When a Zn atom (bonded to 4 O; to 5 O without the defect; 2.47 Å from the defect) at an O vacancy (charge 0; the missing O was bonded to 2 In and 2 Zn; nearest metals In at 2.1 Å, In at 2.1 Å, Zn at 2.5 Å, Zn at 2.6 Å and Ga at 3.7 Å) in low-density a-InGaZnO4 (ρ = 5.24 g/cm³) is calculated with LAK on r2SCAN geometries (remark: such values missed their lab check; a learned potential made the glass; includes a lasting rearrangement of the glass), the electric quadrupole interaction constant C_Q(⁶⁷Zn) is 21.8 MHz.